Calculated properties

When the reaction [C6H13S]* + HfCp(NMe2)3 → NMe2* + [C6H13S]Hf(C5H5)(NMe2)2 (HfCp(NMe2)3 = (cyclopentadienyl)tris(dimethylamido)hafnium) at a full inhibitor layer of hexanethiol (bound by HexSH → C6H13S* + ½ H2; 6.1 per nm²), less one molecule per cell, on pristine Cu(111) (1.48 nm² cell) is calculated with r²SCAN+rVV10 (remark: not checked against measurements; a lower path may exist; a surface atom is drawn up, over an unknown barrier; an inhibitor lifts off the surface, over an unknown barrier; from a constrained structure, not a true saddle), the E_TS relative to the separated reactants is 5.20 eV and the transition-state energy relative to the adsorbed state is 5.80 eV.
When the reaction [C2H5S]* + MoCl5 → Cl* + [C2H5S]MoCl4 at a full inhibitor layer of ethanethiol (bound by EtSH + OH* → C2H5S* + H2O; 4.5 per nm²) on amorphous Al2O3 with 7.2 OH per nm² (1.11 nm² cell) is calculated with rev-vdW-DF2//r²SCAN+rVV10 (remark: not checked against measurements; from a constrained structure, not a true saddle; one patch of a glass that a learned potential made; the slab has a lower form), the E_TS relative to the separated reactants is -0.70 eV and the transition-state energy relative to the adsorbed state is 0.35 eV.
When the reaction MoO2Cl2 → MoO2Cl2* (in which the surface's O-Si bond parts) at a full inhibitor layer of (dimethylamino)trimethylsilane (bound by SiMe3(NMe2) → SiC3H9* + C2H6N*; 0.7 per nm²) on dried a-SiO2 substrate with strained Si exposed at the surface and free OH at 1.4 groups/nm² (1.45 nm² cell) is calculated with HSE06-D3(BJ)//r²SCAN+rVV10 (remark: not checked against measurements; an unconfirmed saddle; one patch of a glass that a learned potential made; the slab has a lower form), the E_TS relative to the separated reactants is -0.13 eV and the transition-state energy relative to the adsorbed state is 0.89 eV.
We ran HSE06-D3(BJ)//r²SCAN+rVV10 on the reaction Mo(MeCp)(CO)2(NO) → Mo(MeCp)(CO)(NO)* + CO (Mo(MeCp)(CO)2(NO) = dicarbonyl(methylcyclopentadienyl)(nitrosyl)molybdenum) at a full inhibitor layer of acetic acid (bound by AcOH + NH2* → C2H3O2* + NH3; 4.3 per nm²) on NH2/NH-terminated amorphous Si3N4 (4.3 NH2/nm², 4.3 NH/nm²) (1.16 nm² cell) (remark: not checked against measurements; an unconfirmed saddle; its edge-sharing tetrahedra may be unusually reactive; one patch of a glass that a learned potential made; the slab has a lower form) and found that its E_TS relative to the separated reactants is 1.94 eV, its transition-state energy relative to the adsorbed state is 2.81 eV and its inhibitor-induced shift in transition-state energy (inhibited minus uninhibited surface, each at its best site) is 1.66 eV.
We ran r²SCAN+rVV10 on the reaction [C4H9O3P]H* + HfCp(NMe2)3 → [C4H9O3P]Hf(C5H5)(NMe2)2* + HNMe2 (HfCp(NMe2)3 = (cyclopentadienyl)tris(dimethylamido)hafnium) at a full inhibitor layer of butylphosphonic acid (bound by BuPO3H2 → PC4H10O3* + ½ H2; 5.7 per nm²), less one molecule per cell, on bare Ru(0001) (1.57 nm² cell) (remark: not checked against measurements; an unconfirmed saddle; the reference layer relaxed to a lower form) and found that its E_TS relative to the separated reactants is 1.68 eV and its transition-state energy relative to the adsorbed state is 2.31 eV.
We ran rev-vdW-DF2//r²SCAN+rVV10 on the reaction [C2H5O]* + MoO2Cl2 → Cl* + [C2H5O]MoO2Cl at a full inhibitor layer of ethanol (bound by EtOH → C2H5O* + ½ H2; 6.7 per nm²) on bare TiN(100) (1.78 nm² cell) (remark: not checked against measurements) and found that its E_TS relative to the separated reactants is 1.21 eV, its energy of the adsorbed products relative to the separated reactants is 0.77 eV and its overall reaction energy, separated reactants to separated products is 0.69 eV.
When the reaction [C5H14NSi]* + HfCl4 → Cl* + [C5H14NSi]HfCl3* at a full inhibitor layer of (dimethylamino)trimethylsilane (bound by SiMe3(NMe2) → SiC5H14N* + ½ H2; 2.0 per nm²) on pristine W(110) (1.48 nm² cell) is calculated with r²SCAN+rVV10 (remark: not checked against measurements; the top may be a constrained point on the way into the layer), the E_TS relative to the separated reactants is 0.10 eV.
We ran ωB97M-V//r²SCAN+rVV10 on the reaction O-H* + Hf(NEtMe)4 → O-Hf(NEtMe)3* + HNEtMe (Hf(NEtMe)4 = tetrakis(ethylmethylamido)hafnium) at a full inhibitor layer of (dimethylamino)trimethylsilane (bound by SiMe3(NMe2) + H* → SiC3H9* + C2H7N; 2.5 per nm²), less one molecule per cell, on a-HfO2 with an OH site density of 6.7 sites/nm² (1.19 nm² cell) (remark: not checked against measurements; one patch of a glass that a learned potential made; the top may be a constrained point on the way into the layer) and found that its E_TS relative to the separated reactants is -0.90 eV and its inhibitor-induced shift in transition-state energy (inhibited minus uninhibited surface, each at its best site) is 1.35 eV.
When the reaction O-H* + MoO2Cl2 → O-MoO2Cl* + HCl at a full inhibitor layer of 3-hexyne (bound by hexyne + H* → C6H11*; 2.7 per nm²), less one molecule per cell, on amorphous TiO2 with 4.1 OH per nm² (1.46 nm² cell) is calculated with optB88-vdW//r²SCAN+rVV10 (remark: not checked against measurements; an unconfirmed saddle; one patch of a glass that a learned potential made), the E_TS relative to the separated reactants is -0.90 eV, the transition-state energy relative to the adsorbed state is 0.09 eV and the inhibitor-induced shift in transition-state energy (inhibited minus uninhibited surface, each at its best site) is -0.12 eV.
When the reaction Si-N + H2S → Si-SH + H-N of one molecule with one Si-N bond in SiN:H (amorphous, H content 20 at.%, model Si44N62H26) (mean over 3 typical bonds) is calculated with PBE0-D3(BJ) on r²SCAN+rVV10 geometries (remark: barely checked against measurements; the glass is a bond-switching model; probably about 0.2 eV too low, to judge by coupled cluster on molecules; many such bonds gave no path; at some sites the attacked bond doesn't fully break; at some sites it includes a lasting rearrangement of the glass; at some sites a higher saddle may lie on the way), the TS energy (relative to the isolated molecule and bare glass) is 2.47 eV.